DFT results

At the r²SCAN+U level, triclinic Na₇TaMo₄Tc₃O₂₄ (P1, #1) (remark: the magnetic order is undecided) shows a magnetization M of 0.0 μ_B/atom.

At the r²SCAN level, monoclinic MgNi₃Fe₅Cr₃O₁₆ (Cm, #8) shows a magnetization M of 0.0 μ_B/atom.

According to r²SCAN, Sc4Mg3Ag3 (R-3m) has a magnetization M of 0.0 μ_B/atom.

According to r²SCAN+rVV10, monoclinic Na₃VH₆ (P2₁/c, #14) (remark: the magnetic order is undecided) has a magnetization M of 0.2 μ_B/atom.